First-principles data

Task: estimate the r²SCAN+rVV10 result for a freestanding ZnO thin film with (0001) orientation and 6 cation layers derived from the wurtzite structure (P63mc) (2×2 cell, with 3 × (Cl⁻ added on the positive face and H⁺ added on the negative face) per 36 Å² cell) (remark: not checked against measurements; unsure, as the film's gap is nearly or fully closed in r2SCAN+rVV10; rough).
Answer: E(triplet) − E(singlet) 0.8 eV